Simulation summary

cubic iridium (Ir) (space group Fm-3m), W on Ir's site at the coherent twin boundary on (111) by r²SCAN (remark: this method missed its lab check; the reference site may not be converged) => change in fault energy per 1% of sites, estimated for a dilute random solid solution -9.6 mJ/m²
Ge-doped GaAs (F-43m, 6.25% of Ga sites substituted, 1.4×10²¹ cm⁻³), non-SOC calculation, ordered array of neutral impurities, host at its undoped r2SCAN lattice constants by r²SCAN (remark: not checked against measurements) => εF − εc for rigid undoped-host bands at matched electron concentration 0.879 eV, Fermi-level DOS of the undoped crystal in the rigid-band approximation (RBA) at the same electron density n 7.6e+21 per eV per cm³
amorphous InGaZnO4, O atom (bonded to 2 In and 2 Zn; 3.04 Å from the defect) at interstitial H (charge -1; as a hydroxyl; nearest metals Zn at 2.2 Å, Ga at 2.2 Å, Ga at 2.6 Å, Zn at 2.8 Å and In at 3.1 Å) by r²SCAN (remark: not checked against measurements; a learned potential made the glass; metals trap two of the electrons, and in HSE06 such forms are almost never as stable as charge +1; includes a lasting rearrangement of the glass; without the cell's charged background, about 0.2 eV higher per unit of positive charge; with the core hole its sign may differ) => ΔEB(O 1s, initial state) with respect to the pristine-film O average 0.22 eV, defect-induced initial-state shift in the O 1s binding energy of the same atom -0.22 eV
Ru interstitial in amorphous SiOCN with an H content of 11%, charge state q = +2, lowest-energy site per supercell, averaged over supercells by r²SCAN (remark: the glass is a bond-switching model) => atoms-in-molecules (AIM) charge on Ru 0.87 e, N↑ − N↓ 1.3 μB
perovskite SrTiO3 with 2 substitutional N_O and 1 V_O in 8 formula units, Pm-symmetry configuration, lowest in energy of those found, stress σ = 0, pseudocubic directions with c ≥ b ≥ a by r2SCAN+rVV10 (remark: this method missed its lab check; functionals disagree on whether it's polar; the cell is polar, so this may be a frozen ferroelectric's response; omits the quantum motion that keeps real SrTiO3 non-polar) => frequency of the soft mode polarized along a 100 cm⁻¹, soft-mode frequency along the b axis 74 cm⁻¹, soft phonon frequency for polarization along c 105 cm⁻¹, ratio of the soft-mode dielectric strength to the ionic permittivity along a 0.47, b-axis soft-mode contribution normalized to the b-axis ionic dielectric constant 0.82, soft-mode share of the c-axis lattice permittivity 0.34
monoclinic HfO2 (space group P21/c), interstitial Mo, charge -1, spin 1/2, about C1 symmetry, nucleus: O with 3 Hf at 2.12 to 2.14 Å and 1 Mo at 2.14 Å, 2.14 Å from the atom with the most spin by HSE06 => ¹⁷O principal hyperfine coupling constant (smallest in magnitude) -1.22 MHz, intermediate-magnitude principal value of the ¹⁷O hyperfine tensor 2.81 MHz, oxygen-17 hyperfine interaction tensor eigenvalue farthest from zero -17.5 MHz, core-polarisation term of the isotropic ¹⁷O HFCC 2.89 MHz
cubic elemental silver (Ag) (space group Fm-3m) by PBEsol on rescaled r2SCAN geometries (remark: not checked against measurements) => ballistic conductance per cross-sectional area of the bulk crystal for [10-1] transport at 300 K 0.925 ×10¹⁵ S/m²
silicon (100) surface in the 2×1 reconstruction with one chlorine atom bonded to each dimer atom, surface Si atom (bonded to 3 Si, and to O of the adsorbate; 3.1 Å below the adsorbate-free surface's top heavy atom; one of 4 alike) beside reacted RuO4 (split into Ru (on Si) and 4 × O (on Si)), θ = 0.85 nm⁻² by PBEsol ΔSCF on r2SCAN+rVV10 geometries (remark: its lab check passed, but had no case like this; other products may be lower) => Si 2p3/2 XPS binding energy referred to the vacuum level of the surface before adsorption and calibrated to a single measured peak 105.61 eV, Si 2p3/2 binding energy shift relative to the substrate peak 0.60 eV
decomposition of surface-bound B2 to 2 surface-bound boron atoms on the Rh(211) facet by rev-vdW-DF2 => breaking B–B bond length in the transition state 2.00 angstrom, TS imaginary mode frequency with a frozen slab (absolute value) 208 cm⁻¹, Bader charge on the adsorbate in the transition state (net) 0.32 e, ZPE correction to Ea,fwd -0.02 eV
B31 rhodium germanide, after r2SCAN structural relaxation, unit cell with b < a < c by r2SCAN+SOC + Boltzmann transport with a constant mean free path (remark: not checked against measurements) => transverse orbital magnetoresistance ratio averaged over three axes for field times mean free path of 100 T nm 1.8 %, transverse orbital magnetoresistance ratio averaged over three axes for field times mean free path of 1000 T nm 50 %, orbital Δρ/ρ (B ∥ I, three-axis average, Bℓ = 100 T nm) 0.77 %, orbital Δρ/ρ (B ∥ I, three-axis average, Bℓ = 1000 T nm) 25 %
cyclo[CH(SiCl2)CHCHCHCH](a) → Cp(a) + SiCl2(a) step on a CoSi(100) slab with mixed Co–Si termination by optB88-vdW//rev-vdW-DF2 (remark: the same calculation in rev-vdW-DF2 missed its lab check) => activation barrier relative to the adsorbed reactant 0.61 eV
breakup of the free negative ion GaF2Br⁻ into GaFBr and F⁻ fragments by ωB97M-V//ωB97X-D3(BJ) (remark: not checked against measurements) => dissociation energy at 0 K 3.65 eV
Ni adatom on Ni(110) by transition-state theory on RPBE (remark: the same calculation in r2SCAN+rVV10 missed its lab check on barriers) => hop frequency per pathway in the second easiest direction at 25 °C 9.7e-10 s⁻¹, hop frequency per pathway in the second easiest direction at 100 °C 2e-05 s⁻¹, hop frequency per pathway in the second easiest direction at 250 °C 1.6 s⁻¹, hop frequency per pathway in the second easiest direction at 400 °C 860 s⁻¹
reaction Co(acac)3* + H* → Co(acac)2* + Hacac* on Al/Co-terminated CoAl(110), Hacac: acetylacetone (enol), acac: acetylacetonate by harmonic transition-state theory on r2SCAN+rVV10//rev-vdW-DF2 (remark: the same calculation in rev-vdW-DF2 missed its lab check on barriers; the energy of spin polarization is rev-vdW-DF2's; may be too high, as its change with spin is borrowed; DFT didn't follow the whole path; the slab's lower magnetic state isn't used) => common logarithm of the rate constant of the back reaction in s⁻¹ per site, at 300 °C and unit coverages -4.3
CH2CNCH2* → CH2CN* + CH2* step on the Si-terminated IrSi(011) surface, indexed with b < a < c by harmonic transition-state theory on optB88-vdW//rev-vdW-DF2 (remark: the same calculation in rev-vdW-DF2 missed its lab check on barriers) => base-10 logarithm of the forward reaction rate constant in s⁻¹ at 200 °C 5.9, base-10 logarithm of the forward reaction rate constant in s⁻¹ at 300 °C 7.4, base-10 logarithm of the forward reaction rate constant in s⁻¹ at 400 °C 8.4, common logarithm of the rate constant of the back reaction in s⁻¹ per site, at 300 °C and unit coverages 3.7
dried amorphous SiO2 surface with strained, exposed Si and a free OH density of 1.4 nm⁻², C atom (bonded to H and 2 C; one of 3 alike) of intact adsorbed pyridine, θ = 0.69 nm⁻² by HSE06 ΔSCF on r2SCAN+rVV10 geometries (remark: not checked against measurements; one small patch, and a learned potential made the glass; the surface is metastable, as it has a lower form; less sure, as electrons probably drifted into a level that the hole pulls down) => core-level C 1s binding-energy shift (relative to C bonded to H and 2 C in gaseous pyridine, 1.39 and 1.39 Å from its heavy neighbours) 1.33 eV